Simulation summary

Ga4B3N7 (R3m); r2SCAN meta-GGA; calculated band gap: 3.13 eV
trigonal Ba3As2S8 (P-3m1, trigonal), +1.5% (0001) biaxial strain; DFT-LDA; calculated band gap: 1.08 eV
orthorhombic Rb4Mg2SnSi (Amm2, orthorhombic); PBE0-1/3; calculated band gap: 1.34 eV
triclinic C4H16B5NO11 (P1, triclinic), -1.5% (001) biaxial strain; HSE06+D3; calculated band gap: 7.26 eV
gurimite (Ba3V2O8), -1% (0001) biaxial strain; GW (G₀W₀@r2SCAN); calculated band gap: 6.28 eV [measured: unstrained Ba3V2O8 (rhombohedral, R-3m): optical gap = 4.0 eV (fundamental absorption boundary, optical absorption)]
trigonal In3Al2BP6 (P3m1, trigonal), at 3 GPa; r2SCAN0; calculated band gap: 1.43 eV
tetragonal Ir4Rh4Zn4MgAl3 (P-42m, tetragonal); HSE06 hybrid DFT; calculated band gap: 0.00 eV
monoclinic HfZrTi2O8 (Cm, monoclinic), -1.6% (001) biaxial strain; r2SCAN meta-GGA; calculated band gap: 3.15 eV